Simulation summary

Within transition-state theory on HSE06-D3(BJ)//r2SCAN+rVV10, the reaction O-H* + GaCl3 → O-GaCl2* + HCl at a full inhibitor layer of aniline (bound by aniline + OH* → C6H6N* + H2O; 4.2 per nm²), less one molecule per cell, on amorphous HfO2 surface with an OH density of 6.7 nm⁻² (1.19 nm² surface unit cell, gas-phase pressure of 10 Pa) (remark: not checked against measurements; one patch of a glass that a learned potential made; with estimated vibrations) is found to have a log10(net TOF / s⁻¹) at 150 °C, without competing reactions of 4.3, a log10(net TOF / s⁻¹) at 250 °C, without competing reactions of 4.2 and a log10(net TOF / s⁻¹) at 350 °C, without competing reactions of 4.1.